When [Hf(OH)$_6$]2- + C$_6$H$_6$O$_3$ = [Hf(C$_6$H$_5$O$_3$)(OH)$_5$]2- + H$_2$O (aqueous) (ligand, in any protonation state: maltolate) is calculated with LC-ωPBE-D3(BJ)/SMD//B3LYP-D4 with no outer waters (remark: not checked against measurements, and ωB97M-V/SMD's mean absolute error on binding constants is 9.3 log units), the log10 of the equilibrium constant at 25 °C is 3.8.
We ran r²SCAN+rVV10 on the band of the bend of SiH bonded to three Si (4 modes per cell) beside the reacting site before the step SiHCl3(g) → SiHCl2* + Cl* (at two bonded surface atoms (bare Ge and bare Ge)) on otherwise H-covered Si(110) (1.3 nm² cell) (remark: not checked against measurements) and found that its infrared intensity (per cell, field normal to the surface) is 2.6 km/mol.